| crystal | functional | remark | result |
|---|---|---|---|
| the reaction HCOO* → CO2* + H* on Ir(111) | harmonic transition-state theory on RPBE//rev-vdW-DF2 | - | base-10 logarithm of the forward reaction rate constant in s⁻¹ at 200 °C 1.6; base-10 logarithm of the forward reaction rate constant in s⁻¹ at 300 °C 3.6; base-10 logarithm of the forward reaction rate constant in s⁻¹ at 400 °C 5.1; log10 of the reverse rate coefficient in s⁻¹ per surface site at 300 °C, for unit coverages of the reacting species -2.8 |
| surface step CH3CH2CHC(ads) → CH3CHCHC(ads) + H(ads) on CsCl-structured RuSi(110) with mixed Ru/Si termination | harmonic transition-state theory on rev-vdW-DF2 | this method missed its lab check on barriers | base-10 logarithm of the forward reaction rate constant in s⁻¹ at 200 °C -0.3; base-10 logarithm of the forward reaction rate constant in s⁻¹ at 300 °C 2.0; base-10 logarithm of the forward reaction rate constant in s⁻¹ at 400 °C 3.6; log10 of the reverse rate coefficient in s⁻¹ per surface site at 300 °C, for unit coverages of the reacting species 3.5 |
| fragmentation of surface-bound AlCp(N(CH3)2)2 into Al(N(CH3)2)2 and cyclopentadienyl adsorbates on the aluminum/iridium-terminated (110) facet of IrAl | harmonic transition-state theory on RPBE//rev-vdW-DF2 | the barrier may be too low, as DFT didn't follow the whole path | base-10 logarithm of the forward reaction rate constant in s⁻¹ at 200 °C 8.9; base-10 logarithm of the forward reaction rate constant in s⁻¹ at 300 °C 9.7; base-10 logarithm of the forward reaction rate constant in s⁻¹ at 400 °C 10.3; log10 of the reverse rate coefficient in s⁻¹ per surface site at 300 °C, for unit coverages of the reacting species 4.1; log10 of the reactive sticking probability at 300 °C -0.9 |
| CCHCHCCC(ads) → CCHCHCC(ads) + C(ads) on Ru(10-11) | harmonic transition-state theory on optB88-vdW//rev-vdW-DF2 | the same calculation in rev-vdW-DF2 missed its lab check on barriers | base-10 logarithm of the forward reaction rate constant in s⁻¹ at 200 °C -0.2; base-10 logarithm of the forward reaction rate constant in s⁻¹ at 300 °C 2.2; base-10 logarithm of the forward reaction rate constant in s⁻¹ at 400 °C 3.8; log10 of the reverse rate coefficient in s⁻¹ per surface site at 300 °C, for unit coverages of the reacting species -0.9 |